[GGA-PBEsol] Nb3Mn2Pd (space group P4/mmm): crystal density = 9.362 g/cm³, average nearest-neighbor distance ⟨dNN⟩ = 2.637 Å, lattice parameter a = 2.944 Å, unit-cell parameter c = 10.13 Å, mean distance between the Nb site and its first-shell neighbors = 2.803 Å
[r2SCAN meta-GGA] Cd2SSe (space group P3m1): C33 = 88.08 GPa, C44 = 13.30 GPa, ν_VRH = 0.372, longitudinal wave speed cL in a polycrystal = 3.870 km/s, transverse sound velocity vt of the polycrystalline aggregate = 1.746 km/s, elastic Debye temperature θD = 195.0 K
[SevenNet-l3i5 (machine-learned potential)] cubic Rb3SbBr6 (space group No. 225): atomic volume = 44.7 Å3/atom
[GGA-PBEsol] Ni2CoCuIn8 (space group P422), on the lattice of Ni2AgCuIn8: near-Fermi-level density of states (DOS, window half-width ≈ 0.4 eV) = 0.608 states/eV per atom, Hill shear modulus = 23.95 GPa, E_Hill = 64.03 GPa, C11 = 102.9 GPa, C12 = 53.09 GPa, C13 = 48.24 GPa
[r2SCAN+rVV10] trigonal Al3B3N4As2 (space group No. 156), in the Al3B3N4P2 lattice: average nearest-neighbor distance ⟨dNN⟩ = 1.748 Å, mean distance between the As site and its first-shell neighbors = 1.948 Å
[r2SCAN meta-GGA] hexagonal ScCo2C (space group No. 180), under 10 GPa pressure: relative change in volume ΔV/V0 = -4.294 %
[r2SCAN meta-GGA] tetragonal HfAlGa2 (space group No. 123): C13 = 82.50 GPa, C33 = 189.6 GPa, C44 = 52.85 GPa, ν_VRH = 0.330, longitudinal wave speed cL in a polycrystal = 4.398 km/s, transverse sound velocity vt of the polycrystalline aggregate = 2.217 km/s
[HSE06 hybrid DFT] tetragonal MnCo2Ni9 (space group No. 123): atomic volume = 11.3 Å3/atom
[r2SCAN meta-GGA] tetragonal ScCo2Ga2 (space group No. 139), in the YCo2Ga2 lattice: near-Fermi-level density of states (DOS, window half-width ≈ 0.2 eV) = 0.555 states/eV per atom
[GGA-PBEsol] tetragonal Zr4FeNi (space group No. 97): C33 = 149.7 GPa, C44 = 24.83 GPa, ν_VRH = 0.407
[GGA-PBEsol] tetragonal ordered TiCuGe0.5Si0.5Sb (space group No. 115): C33 = 120.0 GPa, C44 = 60.66 GPa, ν_VRH = 0.303, longitudinal wave speed cL in a polycrystal = 5.013 km/s, transverse sound velocity vt of the polycrystalline aggregate = 2.663 km/s, elastic Debye temperature θD = 348.9 K
[r2SCAN meta-GGA] monoclinic C9H9ClO3 (space group No. 4), under 1 GPa pressure: mh* (harmonic average over directions) = 2.248 mₑ
[PET-OMAD-S (machine-learned potential)] rhombohedral Ga5Al2As4P3 (space group No. 160) (remark: without LO-TO splitting): maximum zone-center phonon frequency (no LO-TO splitting) = 430 cm⁻¹
[r2SCAN+rVV10] orthorhombic MnVO4 (space group No. 26): formation enthalpy = -2.35 eV per atom
[HSE06+D3] In6TeSe2S3 (space group P3m1), -3% uniaxial strain along [11-20]: avg. transverse strain εT = 0.733 %
[r2SCAN meta-GGA] monoclinic Ba2PbWO6 (space group No. 12): atomic volume = 16.2 Å3/atom